Crystal	Symmetry	Method	Remark	Energy relative to the I-42d structure [meV/atom]
GeS<sub>2</sub>	Pa-3	r²SCAN	doubtful: it includes the strain energy of another functional's geometry	462.3